Calculations on Cs2SnS3 (C2/m) with r2SCAN+rVV10 yield a crystal density of 3.73 g cm⁻³, an energy above the lowest-energy combination of other phases of -28 meV per atom and an E<sub>coh</sub> of 3.54 eV atom⁻¹.

Calculations on cubic SnIn<sub>3</sub>Cu<sub>4</sub>Zr<sub>4</sub> (P-43m) with DFT (r2SCAN) yield a crystal density of 7.55 g cm⁻³, an energy above the lowest-energy combination of other phases of 22 meV per atom, an E<sub>coh</sub> of 4.42 eV atom⁻¹ and a DOS at E<sub>F</sub> of 0.25 per eV per atom.

Calculations on tetragonal OsGa<sub>3</sub>Cu<sub>4</sub>Te<sub>8</sub> (P-4) with DFT (r2SCAN) yield a crystal density of 6.46 g cm⁻³, an energy above the lowest-energy combination of other phases of 137 meV per atom, an E<sub>coh</sub> of 3.30 eV atom⁻¹ and a DOS at E<sub>F</sub> of 0.16 per eV per atom.

With DFT (r2SCAN), we obtain for MgB2C2 (Pnma) a crystal density of 3.20 g cm⁻³ and an E<sub>coh</sub> of 5.74 eV atom⁻¹.

With DFT (r2SCAN), we obtain for tetragonal LiSc<sub>5</sub>Hf<sub>2</sub>As<sub>8</sub>O<sub>32</sub> (I-42m) a crystal density of 5.11 g cm⁻³, an energy above the lowest-energy combination of other phases of 30 meV per atom and an E<sub>coh</sub> of 5.46 eV atom⁻¹.

With DFT (r2SCAN), we obtain for Y18O18(CN2)6Te2Se (P-31m) a crystal density of 4.74 g cm⁻³, an energy above the lowest-energy combination of other phases of 29 meV per atom and an E<sub>coh</sub> of 6.74 eV atom⁻¹.

With r2SCAN+U+rVV10, we obtain for wolframite-type NiMoO4 (P2/c) a crystal density of 5.75 g cm⁻³ and an energy above the lowest-energy combination of other phases of -55 meV per atom.

Calculations on CuBe2ScO4 (P-3m1) with DFT (r2SCAN) yield a crystal density of 4.13 g cm⁻³ and an E<sub>coh</sub> of 5.99 eV atom⁻¹.

Calculations on trigonal InHfB (P-3m1) with DFT (r2SCAN) yield a crystal density of 10.33 g cm⁻³, an energy above the lowest-energy combination of other phases of 91 meV per atom, an E<sub>coh</sub> of 5.56 eV atom⁻¹ and a DOS at E<sub>F</sub> of 0.47 per eV per atom.

Calculations on tetragonal BiNbZr (I4/mmm) with r2SCAN+rVV10 yield a crystal density of 9.80 g cm⁻³, an energy above the lowest-energy combination of other phases of 42 meV per atom, an E<sub>coh</sub> of 5.40 eV atom⁻¹ and a DOS at E<sub>F</sub> of 0.53 per eV per atom.

With DFT (r2SCAN), we obtain for cubic IrSi<sub>2</sub> (Fm-3m) a crystal density of 9.02 g cm⁻³, an energy above the lowest-energy combination of other phases of 58 meV per atom, an E<sub>coh</sub> of 6.01 eV atom⁻¹ and a DOS at E<sub>F</sub> of 0.31 per eV per atom.

Calculations on monoclinic SnGa<sub>2</sub>ZnCaBaO<sub>8</sub> (Pc) with DFT (r2SCAN) yield a crystal density of 5.12 g cm⁻³, an energy above the lowest-energy combination of other phases of 98 meV per atom and an E<sub>coh</sub> of 4.89 eV atom⁻¹.

With DFT (r2SCAN), we obtain for cubic Na<sub>3</sub>B<sub>3</sub>C<sub>20</sub> (Pm-3n) a crystal density of 3.36 g cm⁻³, an energy above the lowest-energy combination of other phases of 377 meV per atom and an E<sub>coh</sub> of 6.43 eV atom⁻¹.

With DFT (r2SCAN), we obtain for trigonal Y<sub>3</sub>O<sub>2</sub> (P-3m1) a crystal density of 4.78 g cm⁻³, an energy above the lowest-energy combination of other phases of 47 meV per atom, an E<sub>coh</sub> of 6.14 eV atom⁻¹ and a DOS at E<sub>F</sub> of 0.22 per eV per atom.

Calculations on monoclinic InCu<sub>4</sub>Lu<sub>3</sub>Ba<sub>6</sub>O<sub>10</sub>Se<sub>4</sub> (Cm) with DFT (r2SCAN) yield a crystal density of 7.13 g cm⁻³, an energy above the lowest-energy combination of other phases of 6 meV per atom and an E<sub>coh</sub> of 5.34 eV atom⁻¹.

With r2SCAN+rVV10, we obtain for orthorhombic CdNa<sub>2</sub>Te<sub>2</sub> (Ibam) a crystal density of 4.45 g cm⁻³, an energy above the lowest-energy combination of other phases of 28 meV per atom and an E<sub>coh</sub> of 2.57 eV atom⁻¹.